SiGe [P3m1], (11-20) surface, 6.0 Å film, hydrogen-capped by DFT (PBE) -> distance between the slab's top and bottom atomic planes, not counting H 4.009 Å, smallest separation between two non-hydrogen atoms 2.359 Å
tetragonal SnSiGe$_2$(110) surface [I$\bar{4}$2d, No. 122], 10.3 Å film with H-terminated surfaces by DFT (PBEsol) -> distance between the slab's top and bottom atomic planes, not counting H 8.383 Å, smallest separation between two non-hydrogen atoms 2.382 Å
diamond cubic silicon(111) surface [Fd$\bar{3}$m, No. 227], 18.8 Å film with H-terminated surfaces by DFT (PBEsol) -> distance between the slab's top and bottom atomic planes, not counting H 16.41 Å, smallest separation between two non-hydrogen atoms 2.346 Å
trigonal SiGe$_3$(11$\bar{2}$0) surface [P3m1, No. 156], 4.0 Å film with H-terminated surfaces by DFT (PBE) -> distance between the slab's top and bottom atomic planes, not counting H 1.970 Å, smallest separation between two non-hydrogen atoms 2.402 Å